Simulation summary

1. pristine (010) facet of Pnma NiSi (smallest lattice constant b), surface Si atom (bonded to 4 Ni, and to O of the adsorbate; 0.2 Å above the adsorbate-free surface's top heavy atom) beside intact adsorbed Co(CO)3(NO), surface coverage 0.89 nm⁻²: r2SCAN+rVV10 (remark: the thin slab distorts; the surface is metastable, as it has a lower form; partly dissociated, with a bond stretched by over 18%; a bond of the surface opens) shortest bond length Si-Ni 2.24 Å, longest bond length Si-Ni 2.63 Å, bond length Si-O (to the adsorbate) 1.71 Å